DFT results

AuFe<sub>3</sub> (space group No. 123), (110) facet
functional: DFT-r2SCAN
surface energy γ: 1.70 J/m2

Ni<sub>7</sub>Pd<sub>3</sub> (space group No. 12), (510) facet
functional: DFT-r2SCAN
surface energy γ: 1.73 J/m2

V3Zn2N (space group P4132), (111) surface
functional: DFT-r2SCAN
surface energy γ: 2.58 J/m2

Ni<sub>6</sub>Pr<sub>12</sub>Tl (space group No. 204), (211) facet, spin-unpolarized
functional: DFT-r2SCAN
surface energy γ: 0.98 J/m2

ordered CuGaSe<sub>1.5</sub>S<sub>0.5</sub> (space group No. 5), (110) facet
functional: DFT-r2SCAN
surface energy γ: 0.46 J/m2

Bi<sub>2</sub>O<sub>10</sub>Se<sub>3</sub> (space group No. 15), (110) facet
functional: r2SCAN+rVV10
surface energy γ: 0.45 J/m2

CrF<sub>6</sub>In<sub>3</sub> (space group No. 148), (01-12) facet
functional: r2SCAN+U
surface energy γ: 0.14 J/m2

Al<sub>8</sub>Mn<sub>4</sub>Y (space group No. 139), (101) facet
functional: DFT-r2SCAN
surface energy γ: 1.64 J/m2

BeI<sub>4</sub>Li<sub>2</sub> (space group No. 82), (112) facet
functional: r2SCAN+rVV10
surface energy γ: 0.28 J/m2

HfScSi<sub>2</sub> (space group No. 38), (110) facet
functional: DFT-r2SCAN
surface energy γ: 1.51 J/m2

CuHfSi (space group No. 62), (112) facet
functional: DFT-r2SCAN
surface energy γ: 2.01 J/m2

CoV<sub>8</sub> (space group No. 148), (22-43) facet
functional: DFT-r2SCAN
surface energy γ: 2.65 J/m2